First-principles data

r2SCAN ΔSCF predicts that a N-on-B antisite defect (N$_{B}$) in BN (boron nitride) (F$\bar{4}$3m) (charge 0, atom: B with 4 N at 1.46 to 1.59 Å, 2.9 Å from the defect) (remark: such values missed their lab check, which had only other elements) has a B 1s BE shift vs. pristine crystal of -0.71 eV, a B 1s initial-state CLS vs. defect-free bulk of -0.75 eV and a core-hole screening component of the boron 1s XPS chemical shift vs. the defect-free crystal of 0.04 eV.
RPBE ΔSCF on r2SCAN+rVV10 geometries predicts that a B atom (bonded to 3 Cl, and to O of the surface) of intact adsorbed BCl3 on Ir(111), with a quarter layer of O in fcc hollows (2×2) (coverage 0.98 per nm²) (remark: not checked against measurements; partly dissociated, with a bond stretched by over 18%; a bond of the surface opens) has a ΔE$_B$(B 1s) relative to B bound to 3 Cl in BCl$_3$(g), with the adsorbate-free work function φ added to the Fermi-referenced E$_B$ of -3.19 eV.
r2SCAN ΔSCF predicts that an As-on-B antisite defect (As$_{B}$) in zinc-blende boron monoarsenide (charge 0, atom: B with 4 As at 2.05 to 2.07 Å, 3.5 Å from the defect) (remark: such values missed their lab check, which had only other elements) has a B 1s BE shift vs. pristine crystal of 0.16 eV, a B 1s initial-state CLS vs. defect-free bulk of 0.18 eV and a core-hole screening component of the boron 1s XPS chemical shift vs. the defect-free crystal of -0.02 eV.
HSE06 ΔSCF on r2SCAN+rVV10 geometries predicts that a B atom (in B2H6; bonded to 4 H) of reacted B2H6 (rearranged) on bare Si(100) slab with p(2×2) dimer buckling (adsorbed at a surface density of 0.85 × 10¹⁴ per cm²) (remark: not checked against measurements; other products may be lower) has a B 1s binding energy shift relative to B bonded to 4 H and B in gas-phase B$_2$H$_6$ of -2.54 eV.
PBEsol ΔSCF on r2SCAN geometries predicts that B on Al's site next to a vacancy of N in wurtzite AlN (P63mc) (charge +3, atom: B with 3 N at 1.52 to 1.53 Å, part of the defect) (remark: such values missed their lab check, which had only other elements) has a B 1s core-level shift with respect to B_Al in the 0 charge state of 1.27 eV.
HSE06 ΔSCF on r2SCAN+rVV10 geometries predicts that a B atom (in BCl2; bonded to 2 Cl, and to O of the surface) of reacted BCl3 (split into BCl2 (on O) and Cl (on Al)) on amorphous Al2O3 with 7.2 F per nm² (coverage 0.90 per nm²) (remark: not checked against measurements; one small patch, and a learned potential made the glass; the surface is metastable, as it has a lower form; other products may be lower) has a ΔE$_B$(B 1s) relative to B bound to 3 Cl in BCl$_3$(g) of -0.73 eV.
r2SCAN ΔSCF gives B on Si's site next to P on Si's site in α-quartz SiO2 (P3221) (charge 0, atom: B with 3 O at 1.37 to 1.38 Å, part of the defect) (remark: such values missed their lab check, which had only other elements) a B 1s core-level shift with respect to B_Si in the -1 charge state of 1.39 eV, an initial-state component of the B 1s XPS chemical shift, referenced to boron substituting for silicon in the -1 charge state of 1.36 eV and a final-state component of the B 1s CLS (vs. B_Si with q = -1) of 0.03 eV.
PBEsol ΔSCF on r2SCAN geometries predicts that the N–B complex (N$_{C}$–B$_{C}$) in 4H-carborundum (P6$_3$mc) (4H polytype, charge 0, on the C site with 4 Si at 1.89 Å and the C site with 4 Si at 1.88 to 1.90 Å, atom: B with 4 Si at 1.89 to 1.93 Å, part of the defect) (remark: such values missed their lab check, which had only other elements) has a B 1s core-level shift with respect to B_Si in the -1 charge state of -3.17 eV.